YSc3Se6 (space group P21/m), Mn on Sc's site, site 2e at 0.71 0.25 0.98 | r²SCAN with HSE06 band edges | no-phonon line energy for electron trapping by the defect in charge state 0: 0.63 eV | E_rel (e⁻ capture at q = 0): 0.41 eV | average phonon energy ⟨ħω⟩ for electron trapping at a defect of charge 0: 21 meV | lower limit of the Huang-Rhys parameter for electron capture at q = 0: 19.3 | classical ΔE_b for nonradiative electron capture at charge 0: 0.03 eV
Ba3GeO5 (space group I4/mcm, no. 140), (112) surface, outermost layer half a layer of Ba, subsurface O | r2SCAN | E_surf: 0.77 J/m²
Ag2HfTe3 (space group C2/m, no. 12), (20-1) surface, outermost layer Te, subsurface Te and HfTe | r²SCAN+rVV10 | vertical relaxation of surface tellurium (negative towards the centre of the slab): -0.04 Å
stannite Cu2HgGeS4 (space group I-42m), Li on Hg's site | HSE06 | (0/1-) level relative to the valence band maximum: 0.04 eV | (0/1-) level's depth below the conduction band minimum: 1.05 eV
hexagonal GaTe (space group P6_3/mmc, no. 194), Te-site N (N_Te) | r²SCAN+rVV10 with HSE06 band edges | (0/1-) level relative to the valence band maximum: 0.04 eV | (0/1-) level's depth below the conduction band minimum: 0.86 eV
sinhalite (MgAlBO4), (121) surface, outermost layer half a layer of O, subsurface 3 O, from the bulk band edges | HSE06 | ionization potential (IP): 9.06 eV
rock-salt BaSe, Se-site Br (Br_Se) | r²SCAN+rVV10 with HSE06 band edges | (1+/0) level relative to the valence band maximum: 2.77 eV | (1+/0) level's depth below the conduction band minimum: 0.04 eV
Rb2Li14Pb3O14 (space group Immm, no. 71), interstitial H atom (H_i) | r²SCAN with HSE06 band edges (remark: further charges may be stable) | unpaired electron count at charge +1: 0.00 | unpaired electron count at charge 0: 1
NASICON-type NaSn2(PO4)3 (space group R-3c, no. 167), Sn-site Al (Al_Sn) | r²SCAN with HSE06 band edges (remark: further charges may be stable) | no-phonon line energy for electron trapping by the defect in charge state 0: 3.61 eV | E_rel (e⁻ capture at q = 0): 1.49 eV | average phonon energy ⟨ħω⟩ for electron trapping at a defect of charge 0: 88 meV | lower limit of the Huang-Rhys parameter for electron capture at q = 0: 16.8 | classical ΔE_b for nonradiative electron capture at charge 0: 0.76 eV | PL peak position for radiative electron capture by the 0 charge state: 2.12 eV
Sr2HfS4 (space group Pbam), (111) surface, ending in 2 S over Sr | r²SCAN+rVV10 | directionally averaged tensile surface stress: -0.2 N/m
Sn2O(CN2) (space group Pccn), Mn on Sn's site | r²SCAN with HSE06 band edges | (0/1-) level relative to the valence band maximum: 1.72 eV | (0/1-) level's depth below the conduction band minimum: 0.28 eV
AlAs, Be-C pair (Be_Al–C_As) | HSE06 (remark: Be_Al–C_As(0) may not be converged) | net spin moment at charge 0: 0 Bohr magnetons
Cu5V2O10 (space group P21/c), (001) surface, ending in Cu over 2 O, CuO and CuVO, from the bulk band edges | HSE06 | E_vac − E_CBM: 4.44 eV
ordered Mg0.2Cd0.8Te (space group I-4m2, no. 119), Mg-site vacancy (V_Mg) | r²SCAN+rVV10 with HSE06 band edges (remark: further charges may be stable) | spectral width of the emission at T = 300 K (e⁻ capture, initial q = -1): 0.33 eV
BaSr2TiO5 (space group Immm, no. 71), (012) surface, outermost layer Sr, subsurface BaTiO5, from the bulk band edges | r2SCAN | ionization potential (IP): 4.44 eV
Ba13Sn8Si6As22 (space group I-42m, no. 121), antisite Ba on the Sn sublattice (Ba_Sn), optimal growth conditions for forming the defect | r²SCAN+rVV10 with HSE06 band edges | formation energy with the Fermi level at midgap: 0.93 eV
Cu2Zn0.75Fe0.25SiS4 (space group Pmn21), random alloy | r2SCAN | E_f: -0.65 eV/atom
ordered Sb2Se0.75S2.25 (space group P-1, no. 2), Sb-site vanadium, 2i site, fractional coordinates 0.05, 0.47, 0.35, growth regime where this defect forms most readily | r²SCAN+rVV10 with HSE06 band edges | energy of formation for net charge -3 with the electron chemical potential at the VBM: 4.49 eV
AgGaP2Se6 (space group P-31c, no. 163), Se-site vacancy (V_Se), optimal growth conditions for forming the defect | r²SCAN+rVV10 with HSE06 band edges | formation energy with the Fermi level at midgap: 0.54 eV
Ba2NdMoO6 (space group P-1, no. 2), (1-11) surface, outermost layer O, subsurface O and O, from the bulk band edges | r²SCAN+U (remark: 4f levels left out) | E_vac − E_CBM: 3.09 eV
ordered W0.875Mo0.125Se2 (space group P-6m2, no. 187), neutral Se-site vacancy (V_Se), 6n position, fractional coordinates 0.5, 0.5, 0.37, Se-rich chemical potential | r²SCAN+rVV10 | energy of formation: 3.08 eV
ordered CdTe0.25Se0.75 (space group R3m, no. 160), Te-site vacancy (V_Te), optimal growth conditions for forming the defect | r²SCAN+rVV10 with HSE06 band edges (remark: further charges may be stable) | energy of formation for net charge +2 with the electron chemical potential at the VBM: 0.45 eV | energy of formation for net charge 0 with the electron chemical potential at the VBM: 0.74 eV
ordered PbZr0.5Ti0.5O3 (space group R3m, no. 160), O-site vacancy (V_O), 9b site (0.17, 0.83, 0.29), under growth conditions most favorable to the defect | r²SCAN with HSE06 band edges (remark: further charges may be stable) | formation energy with the Fermi level at midgap: 1.00 eV
A15 Cr3Ge, Ru as a dilute alloying solute | r2SCAN (remark: it replaces Cr; with a chemical potential of 0.0 eV for the replaced atom) | dissolution energy from the elemental solute: -0.27 eV
Si2N2O, Co migration by the interstitial mechanism, orthorhombic, charge 0, unpaired electrons: 1 | HSE06 (remark: this method missed its lab check) | migration energy E_m parallel to [0 0 1]: 0.52 eV
LaCF (space group C2/m, no. 12), (100) surface, outermost layer half a layer of La, subsurface F | r2SCAN | workfunction: 1.67 eV
SrFeF5 (space group P2_1/c, no. 14), (010) surface, outermost layer half a layer of F, subsurface F, from the bulk band edges | r²SCAN+U | E_vac − E_CBM: 4.71 eV
La3Ir2 (space group R-3, no. 148), (11-26) surface, outermost layer La3Ir, subsurface La3Ir4 | r2SCAN | workfunction: 2.62 eV
monoclinic HfO2 (space group P21/c), Ca on Hf's site next to Ta on Hf's site | PBE0 (remark: the host may rearrange around Ca_Hf–Ta_Hf(+1)) | (1+/1-) level relative to the valence band maximum: 1.36 eV
brownmillerite-type Sr2Co2O5 (space group Ima2, no. 46), neutral Co-site vacancy (V_Co), 4a site (0, 0, 0.5), Co-rich conditions | r²SCAN+U | ΔE_f without atomic relaxation: 4.97 eV | ΔM_net: -2.4 Bohr magnetons
LaInxSc1−xO3 (x = 0.875) (space group Pnma, no. 62), statistically disordered mixed crystal | r2SCAN | mean nearest-neighbor In–O bond distance: 2.17 Å | mean nearest-neighbor Sc–O bond distance: 2.12 Å
CuAlTeSe (space group I212121), (011) surface, ending in Te over Al, from the bulk band edges | r2SCAN | ionization potential (IP): 5.10 eV